Computed values

## Na5Sn (F-43m, #216)
r²SCAN, for the best-conducting or the mean polarisation results
photon energy at which transitions between bands give an ε2 of 1 for the best-conducting or the mean polarisation: 0.37 eV

## KSrCu2P2 (P-3m1, #164)
r²SCAN+rVV10, for the best-conducting or the mean polarisation results
photon energy at which transitions between bands give an ε2 of 1 for the best-conducting or the mean polarisation: 0.49 eV
energy of the lowest plasmon for the best-conducting or the mean polarisation: 1.61 eV

## SrGaN (P4/nmm, #129)
r²SCAN, for the best-conducting or the mean polarisation results
photon energy at which transitions between bands give an ε2 of 1 for the best-conducting or the mean polarisation: 0.74 eV
energy of the lowest plasmon for the best-conducting or the mean polarisation: 0.76 eV

## SbI2F6 (Fmmm, #69)
r²SCAN, for the best-conducting or the mean polarisation results
photon energy at which transitions between bands give an ε2 of 1 for the best-conducting or the mean polarisation: 6.88 eV
energy of the lowest plasmon for the best-conducting or the mean polarisation: 4.30 eV

## TaN (P-62m, #189)
r²SCAN, for the best-conducting or the mean polarisation results
photon energy at which transitions between bands give an ε2 of 1 for the best-conducting or the mean polarisation: 1.02 eV
energy of the lowest plasmon for the best-conducting or the mean polarisation: 0.66 eV

## SrAlSi (P-6m2, #187)
r²SCAN, for the best-conducting or the mean polarisation results
photon energy at which transitions between bands give an ε2 of 1 for the best-conducting or the mean polarisation: 0.80 eV

## Ba2SnSbO6 (Fm-3m, #225)
r²SCAN, for the best-conducting or the mean polarisation results
photon energy at which transitions between bands give an ε2 of 1 for the best-conducting or the mean polarisation: 0.62 eV
energy of the lowest plasmon for the best-conducting or the mean polarisation: 1.88 eV

## C15 Laves phase BaPd2
r²SCAN, for the best-conducting or the mean polarisation results
photon energy at which transitions between bands give an ε2 of 1 for the best-conducting or the mean polarisation: 0.31 eV
energy of the lowest plasmon for the best-conducting or the mean polarisation: 8.06 eV

## Na2AlO2 (R-3m, #166)
r²SCAN+rVV10, for the best-conducting or the mean polarisation results
photon energy at which transitions between bands give an ε2 of 1 for the best-conducting or the mean polarisation: 8.47 eV
energy of the lowest plasmon for the best-conducting or the mean polarisation: 2.97 eV

## Li2AlGe (Fm-3m, #225)
r²SCAN, for the best-conducting or the mean polarisation results
photon energy at which transitions between bands give an ε2 of 1 for the best-conducting or the mean polarisation: 0.38 eV
energy of the lowest plasmon for the best-conducting or the mean polarisation: 15.04 eV

## Ba2PdTe4 (Immm, #71)
r²SCAN+rVV10, for the best-conducting or the mean polarisation results
photon energy at which transitions between bands give an ε2 of 1 for the best-conducting or the mean polarisation: 1.72 eV
energy of the lowest plasmon for the best-conducting or the mean polarisation: 1.56 eV

## NaB2P2 (P-3m1, #164)
r²SCAN, for the best-conducting or the mean polarisation results
photon energy at which transitions between bands give an ε2 of 1 for the best-conducting or the mean polarisation: 1.25 eV
energy of the lowest plasmon for the best-conducting or the mean polarisation: 1.08 eV